HSE run on baddeleyite (ZrO2), substitutional Os impurity at the Zr site, charge -1, spin 1/2, about C1 symmetry, nucleus: Zr with 7 O at 2.04 to 2.29 Å, 3.34 Å from the atom with the most spin (remark: hardly checked against measurements for such a metal; the isotropic part lacks core polarization) finished: Zr-91 spin-dipolar hyperfine constant A_dip (A∥ = A_iso + 2A_dip) = -0.69 MHz